First-principles data

La2PoTe (P4/mmm) by AM05+SOC => density of states within about 0.4 eV of the Fermi level 0.754 states/eV per atom
Pd6Au2Ag (C2/m), (100) surface, 8.4 Å film by HSE06 hybrid DFT (remark: doubtful: it includes the strain energy of another functional's geometry) => surface energy 1.5 J/m2
MgPbSSe (P-6m2), (11-20) surface, 8.0 Å film by HISS => calculated band gap 2.5 eV
CoGaGe, (110)-oriented film, slab thickness of about 10 Å, indexed in the ordered cell, Co atoms nearest the surface replaced with Fe by DFT (PBEsol) => magnetic moment 0.2 μB/atom
tetragonal SrZn₂InGa (I4mm), (100) facet, 6.6-Å-thick slab by r2SCAN meta-GGA => mean distance to the nearest neighbour 2.732 Å, distance between the film's outermost nuclei 4.934 Å, shortest distance between two atoms 2.504 Å
orthorhombic RuCoNi₂Si₈ (Fmmm), Al-on-Ni substitution (AlNi), on 1 of 4 sublattice sites by HISS => density of states within about 0.4 eV of the Fermi level 0.153 states/eV per atom
tetragonal FePd₉Sn₂ (P4/mmm), neutral O interstitial (Oᵢ), 24-atom supercell, elemental reference states by DFT (PBEsol) => formation energy 1.3 eV
tetragonal LaPdGeP (P4/nmm) by DFT (PBEsol) => density of states within about 0.4 eV of the Fermi level 0.503 states/eV per atom
orthorhombic GaAl₆N₇ (Imm2), C-on-N substitution (CN) (site 1 of 4), x_C = 7.14% by DD-RSH-CAM (remark: doubtful) => calculated widest gap near the Fermi level 2.205 eV
alpha-NaAlH₄, neutral Al on the Na site (AlNa), 60-atom supercell, elemental reference states by DFT (PBEsol) => formation energy 2.7 eV
tetragonal Cr₄Rh₄Ni₅ (I4/m), (110) facet, 6.5-Å-thick slab by PBEsol+DMFT => largest lasting moment of a d shell in the paramagnet 3.956 μB, largest instantaneous moment of a d shell 4.114 μB
monoclinic Sc₄PSe₂S (P2/m) by r2SCAN-L => density of states within about 0.4 eV of the Fermi level 0.485 states/eV per atom
monoclinic La₈AgCu₂ (C2/m), (010) facet, 7.7-Å-thick slab by HISS => work function 2.9 eV
PbCd2HgSe4 (I-42m) by DFT-LDA => hole mass (harmonic mean over directions) 0.879 m_e
monoclinic CsPdBr₃ (C2/c), (110) facet, 6.3-Å-thick slab by DFT-LDA => electron affinity 4.1 eV
tetragonal Sr₄AuGa (P4/mmm), (110) facet, 10.9-Å-thick slab by SOGGA (remark: doubtful: it includes the strain energy of another functional's geometry) => surface energy 0.5 J/m2
monoclinic SrCeI₄ (C2/c), Lu-on-Sr substitution (LuSr), on 1 of 4 sublattice sites by v2-sregTM => density of states within about 0.4 eV of the Fermi level 0.673 states/eV per atom, spin polarisation near the Fermi level 62.24 %, net spin moment of the cell 5.843 μB, largest spin moment on one atom 1.299 μB
trigonal Ba₂Rh (P3̄m1) by DFT (PBEsol) => density of states within about 0.2 eV of the Fermi level 0.673 states/eV per atom, mean Fermi velocity 4.487 10⁵ m/s, shear modulus (Hill average) 4.96 GPa, Young's modulus (Hill average) 13.10 GPa, elastic constant C11 30.84 GPa, elastic constant C12 11.61 GPa
orthorhombic Ni₅SnAs₂ (Immm) by PET-OMat-S (machine-learned potential) (remark: without LO-TO splitting) => highest zone-center phonon 279 cm-1
Sc2Ni6Si, (100) film, about 8 Å thick (on the ordered crystal's own axes), with Co for the outermost Ni by HSEsol => density of states within about 0.2 eV of the Fermi level 0.321 states/eV per atom, spin polarisation near the Fermi level 12.99 %, largest spin moment on one atom 1.883 μB
monoclinic MoPO₄F (C2/c) by DFT (PBEsol) => density 3.855 g/cm³, mean distance to the nearest neighbour 1.666 Å, mean distance from Mo to its 6 nearest neighbours 1.988 Å
rhombohedral ordered In₀.₂₅Al₀.₇₅N (R3m), Ga-on-Al substitution (GaAl) (site 1 of 3), on 1 of 12 sublattice sites by evGW0@PBEsol => calculated widest gap near the Fermi level 2.459 eV, calculated gap between filled and empty levels 2.459 eV
Hf3Rh2Al3 (P-62m), neutral H interstitial, 24-atom cell by rMS-RPBEl => density of states within about 0.4 eV of the Fermi level 0.443 states/eV per atom
thortveitite-type Y₂Si₂O₇, Mo-on-Si substitution (MoSi), on 1 of 6 sublattice sites by r2SCAN+rVV10 => substitution energy 4.8 eV